Within HISS+SOC, OSY (110) (Cmce, no. 64) (10.2 Å thick) is found to have a calculated E$_{gap}$ of 3.25 eV.

F$_6$GaNiTl (11$\bar{2}$0) (P312, no. 149) (10.4 Å thick) was studied in HISS, where its calculated E$_{gap}$ equals 6.40 eV.

Within r2SCAN, Ti3GaAl2 (C2/m) is found to have a calculated E$_{gap}$ of 0.00 eV.

Within HSE06+D3(BJ), SiS2 (P42/nmc) is found to have a calculated E$_{gap}$ of 2.60 eV.

La$_4$PoTe$_3$ (Pm$\bar{3}$m, no. 221) was studied in PBEsol, where its calculated E$_{gap}$ equals 0.00 eV.

In$_2$LaNi$_9$ (100) (P4/mbm, no. 127) (12.3 Å thick) was studied in HSE06, where its calculated E$_{gap}$ equals 0.00 eV.

Ag$_6$Mg$_5$Pb (C2/m, no. 12) was studied in HSE12s, where its calculated E$_{gap}$ equals 0.00 eV.

Within HSE06, AgCuMg$_4$ (I422, no. 97) is found to have a calculated E$_{gap}$ of 0.00 eV.

S$_6$Y$_5$ (010) (C2/m, no. 12) (17.3 Å thick) was studied in r²SCAN+SOC, where its calculated E$_{gap}$ equals 0.00 eV.

Within HSE06, ordered Hf$_{0.5}$Zr$_{0.5}$TaSi (100) (I4mm, no. 107) (3.8 Å thick) is found to have a calculated E$_{gap}$ of 0.00 eV.

Al$_2$Ca$_3$Ge$_4$ (110) (C2/m, no. 12) (7.7 Å thick) was studied in HSE06, where its calculated E$_{gap}$ equals 0.00 eV.

Within LDA, nickel monoxide (P4$_2$/mmc, no. 131) is found to have a calculated E$_{gap}$ of 0.00 eV. In experiments on NiO (rock-salt), the band gap is 4.0 eV (approximate).